At the HSE06 level, Ag2GaBSe3S (space group P1, triclinic) (remark: doubtful) shows a mh* (harmonic average over directions) of 0.714 m0.
At the r2SCAN level, CsInS2 (space group R-3m) shows a mh* (harmonic average over directions) of 0.745 m0.
At the PBEsol level, SrZnSO5 (space group C2/c, monoclinic) shows a mh* (harmonic average over directions) of 2.122 m0.
According to r2SCAN, RbNaSc2S4 (space group P-6m2, hexagonal) has a mh* (harmonic average over directions) of 0.587 m0.
According to v2-sregTM, YGe2NbO8 (space group I-4m2) has a mh* (harmonic average over directions) of 2.627 m0.
At the r2SCAN+D3(BJ) level, SeP2O6F2 (space group P-3, trigonal) shows a mh* (harmonic average over directions) of 3.820 m0.
According to PBEsol, Mg2Ta2O7 (space group C2/m, monoclinic) has a mh* (harmonic average over directions) of 1.604 m0, a G_Hill of 32.37 GPa, a Hill Young's modulus EH of 88.25 GPa, a Poisson's ratio (Voigt–Reuss–Hill average) of 0.363 and a polycrystalline P-wave velocity of 5.085 km/s.
At the r2SCAN+rVV10 level, Ca3Al2S6 (space group R3, rhombohedral) shows a mh* (harmonic average over directions) of 4.087 m0.